Calculations on orthorhombic carbon dioxide (CO₂) (Pbcn, #60) with MACE-MPA-0 (machine-learned potential) (remark: doubtful: it includes the strain energy of another functional's geometry) yield an energy per atom referenced to the Pa3̄ structure of -0.95 meV per atom.